[r2SCAN meta-GGA] BaVNiAs2 (barium vanadium nickel arsenide) [I-4m2], lattice fixed to that of BaVNiP2: wavenumber of the lowest-lying optical phonon at the Brillouin zone centre (negative if imaginary) = 100.5 cm^-1
[MACE-MPA-0 (machine-learned potential)] ZnPbHg2SeTe3 [Pmm2]: wavenumber of the lowest-lying optical phonon at the Brillouin zone centre (negative if imaginary) = 12.17 cm^-1
[DFT (PBEsol)] Ba2FeO3 [Immm]: wavenumber of the lowest-lying optical phonon at the Brillouin zone centre (negative if imaginary) = 86.76 cm^-1
[rVV10] Bi4Se2S [R-3m], at a pressure of 1.5 GPa: wavenumber of the lowest-lying optical phonon at the Brillouin zone centre (negative if imaginary) = 29.18 cm^-1